Simulation summary

Task: estimate the LDA result for Ag$_3$S$_3$Te (P2$_1$/m).
Answer: DOS near E$_F$ (about ±0.4 eV) 0.239 states/eV per atom